Simulation summary

r²SCAN run on La₃NS₃ [Pnma] finished: wavenumber of the most intense Raman band = 179 cm-1, percentage contribution of the strongest mode to the total integrated Raman intensity = 16, differential Raman cross section per unit volume of the strongest line = 390 ×10⁻⁹ per cm per sr, Raman efficiency (total) = 2500 ×10⁻⁹ per cm per sr, average electronic dielectric constant = 6.38
r²SCAN run on AlMgLiF₆ [P321], at 300 K finished: κ_L along a in a single 100 nm grain = 4.4 W m⁻¹ K⁻¹, lattice contribution to the thermal conductivity along b within one grain of size 100 nm = 4.4 W m⁻¹ K⁻¹, c-axis κ_ph within one 100 nm crystallite = 4.6 W m⁻¹ K⁻¹
r2SCAN + SOC run on alpha-GeS finished: intrinsic thermopower at 600 K = -586 μV/K, intrinsic thermopower at 900 K = -390 μV/K
r²SCAN run on In₄La₃Ge [I4/mcm] finished: electron–phonon coupling constant λ = 0.72, partial λ of the lowest three phonon branches relative to λ_tot = 16 %, superconducting T_c = 2.7 K, anisotropic superconducting transition temperature = 3.0 K, Tc (McMillan) = 2.9 K, Allen–Dynes T_c = 3.0 K
r²SCAN run on CsMgF3 [Pm-3m] finished: first moment of the normalized cesium partial phonon density of states = 101 cm-1, first moment of the normalized magnesium partial phonon density of states = 277 cm-1, first moment of the normalized fluorine partial phonon density of states = 251 cm-1
r²SCAN run on La₂SrF₈ [Cm] (remark: signs depend on the cell's orientation) finished: electrooptic constant r13 = 0.81 pm/V, electrooptic constant r11 = -0.70 pm/V, electrooptic constant r33 = 0.27 pm/V, electrooptic constant r21 = -0.22 pm/V, electrooptic constant r53 = 0.20 pm/V, electrooptic constant r42 = -0.16 pm/V
r2SCAN and PBEsol+U run on MnZn₂Se₃ [Cc] finished: high-frequency dielectric constant = 6.89, ionic dielectric constant ε_ion = 2.92, refractive index n = 2.62, birefringence = 0.006, sub-bandgap reflectance = 0.201, electronic polarisability = 22.3 Å³ per formula unit
r2SCAN+U run on Y3FeO6 [Cmc21], at 300 K finished: phonon frequency at 50% of cumulative κ_lat (grain size 100 nm) = 78 cm-1, phonon frequency at 90% of cumulative κ_lat (grain size 100 nm) = 227 cm-1
r2SCAN + SOC run on AlGeTe3 [P-31m] (remark: The undoped crystal's own electrons and holes change the coefficient by 10 μV/K or more up to 10¹⁸ per cm³ at 900 K, and the second set's often at heavier doping and lower temperature too. Those values hang on the gap, and on giving electrons and holes the same relaxation time. r2SCAN usually makes a gap too narrow. HSE06 gives these bands a gap of 1.39 eV) finished: σ/τ (undoped, 600 K) = 0.00011 ×10¹⁸ per Ω m s, σ/τ (undoped, 900 K) = 0.010 ×10¹⁸ per Ω m s
r²SCAN run on beta-V₂N finished: first moment of the normalized vanadium partial phonon density of states = 276 cm-1, first moment of the normalized nitrogen partial phonon density of states = 595 cm-1
r2SCAN+rVV10 run on chalcopyrite InAgSe₂ [I-42d] finished: percent a-axis strain at 1% volumetric strain = 0.31, Δc/c (%) per 1% ΔV/V = 0.38
r²SCAN run on SrBa₂O₃ [Fddd] finished: high-frequency dielectric constant = 3.79, ionic dielectric constant ε_ion = 33.9, refractive index n = 1.95, birefringence = 0.003, sub-bandgap reflectance = 0.103, electronic polarisability = 13.7 Å³ per formula unit
r2SCAN + SOC run on WSrON₂ [P1], hole transport (remark: The undoped crystal's own electrons and holes change the coefficient by 10 μV/K or more up to 10¹⁹ per cm³ at 900 K, and the second set's often at heavier doping and lower temperature too. Those values hang on the gap, and on giving electrons and holes the same relaxation time. r2SCAN usually makes a gap too narrow. HSE06 gives these bands a gap of 1.41 eV) finished: Seebeck coefficient S at T = 300 K and doping concentration 1e+18 cm⁻³ = 611 μV/K, Seebeck coefficient S at T = 300 K and doping concentration 1e+19 cm⁻³ = 413 μV/K, Seebeck coefficient S at T = 300 K and doping concentration 1e+20 cm⁻³ = 220 μV/K, Seebeck coefficient S at T = 300 K and doping concentration 1e+21 cm⁻³ = 52 μV/K
r2SCAN + SOC run on BeCu₂SiTe₄ [I-42m], electron carriers (remark: The undoped crystal's own electrons and holes change the coefficient by 10 μV/K or more up to 10¹⁸ per cm³ at 300 K, up to 10¹⁹ at 600 K and up to 10²⁰ at 900 K, and the second set's often at heavier doping and lower temperature too. Those values hang on the gap, and on giving electrons and holes the same relaxation time. r2SCAN usually makes a gap too narrow. HSE06 gives these bands a gap of 0.64 eV) finished: Seebeck coefficient S at T = 600 K and doping concentration 1e+18 cm⁻³ = -78 μV/K, Seebeck coefficient S at T = 600 K and doping concentration 1e+19 cm⁻³ = -226 μV/K, Seebeck coefficient S at T = 600 K and doping concentration 1e+20 cm⁻³ = -139 μV/K, Seebeck coefficient S at T = 600 K and doping concentration 1e+21 cm⁻³ = -89 μV/K
r2SCAN+rVV10 run on BiCaLi [Pnma], at 600 K finished: cubic anharmonic force as a percentage of the harmonic force at classical thermal displacements = 28, percentage share of four-phonon interactions in the scattering of heat-conducting phonons = 20, percentage of κ_lat carried by phonon coherences = 7
HSE06 + SOC run on SnAu₂SrSe₄ [I222], hole transport finished: Seebeck coefficient S at T = 300 K and doping concentration 1e+18 cm⁻³ = 436 μV/K, Seebeck coefficient S at T = 300 K and doping concentration 1e+19 cm⁻³ = 242 μV/K, Seebeck coefficient S at T = 300 K and doping concentration 1e+20 cm⁻³ = 81 μV/K
r2SCAN+rVV10 and r2SCAN run on CdAg₂SiSe₃S [Cm] (remark: signs depend on the cell's orientation) finished: piezoelectric charge coefficient d11 = 0.9 pC/N, piezoelectric charge coefficient d12 = -0.9 pC/N, piezoelectric charge coefficient d13 = 0.1 pC/N, piezoelectric charge coefficient d15 = -17.0 pC/N, piezoelectric charge coefficient d24 = 17.9 pC/N, piezoelectric charge coefficient d26 = 0.8 pC/N
r²SCAN run on InAgSiS₄ [I-4], at 300 K finished: median mean free path of heat-carrying phonons = 65 nm, median group velocity v_g of the heat carriers = 1.8 km/s, median lifetime of heat-carrying phonons = 26 ps
r²SCAN run on Bi₆Ca₄O₁₃ [Amm2] (remark: signs depend on the cell's orientation) finished: ionic Pockels tensor component r51^ion = -5.93 pm/V, ionic Pockels tensor component r23^ion = -0.40 pm/V, ionic Pockels tensor component r33^ion = -0.78 pm/V, ionic Pockels tensor component r42^ion = 1.65 pm/V, ionic Pockels tensor component r13^ion = -0.32 pm/V
PBEsol+U run on InAg₃F₈ [P1] (remark: signs depend on the cell's orientation) finished: piezoelectric charge coefficient d11 = -1.5 pC/N, piezoelectric charge coefficient d12 = 1.6 pC/N, piezoelectric charge coefficient d13 = -0.2 pC/N, piezoelectric charge coefficient d14 = 2.5 pC/N, piezoelectric charge coefficient d15 = 3.0 pC/N, piezoelectric charge coefficient d16 = 1.1 pC/N
r2SCAN + SOC run on Bi₃O₄F [R-3m], electron carriers finished: Seebeck coefficient S at T = 300 K and doping concentration 1e+18 cm⁻³ = -658 μV/K, Seebeck coefficient S at T = 300 K and doping concentration 1e+19 cm⁻³ = -460 μV/K, Seebeck coefficient S at T = 300 K and doping concentration 1e+20 cm⁻³ = -265 μV/K, Seebeck coefficient S at T = 300 K and doping concentration 1e+21 cm⁻³ = -95 μV/K
r2SCAN+U run on monoclinic FeAsO₄, at 300 K finished: phononic part of the thermal conductivity = 4.3 W m⁻¹ K⁻¹, k_L (no isotope scattering) = 4.4 W m⁻¹ K⁻¹, phonon thermal conductivity κ_ph in grains of size 100 nm = 3.2 W m⁻¹ K⁻¹, thermal diffusivity α (lattice only) = 1.8 mm²/s, C_V/V = 2.39 MJ/(m³ K), heat-capacity-weighted phonon–phonon linewidth in per cent of frequency = 2.3
r²SCAN run on In₂O₃ [Pbca], at 600 K finished: κ_lat (a axis) = 5.2 W m⁻¹ K⁻¹, lattice contribution to the b-axis thermal conductivity = 4.3 W m⁻¹ K⁻¹, lattice thermal conductivity κ_l in the c direction = 4.6 W m⁻¹ K⁻¹
r2SCAN+rVV10 and r2SCAN run on C₂H₉Ag₂N₂S₃Sb [Pc] finished: electron Fröhlich coupling constant = 2.20, electron-polaron binding energy E_b = 69 meV, polaron-renormalized electron effective mass = 2.0 mₑ, effective longitudinal optical phonon frequency = 30 meV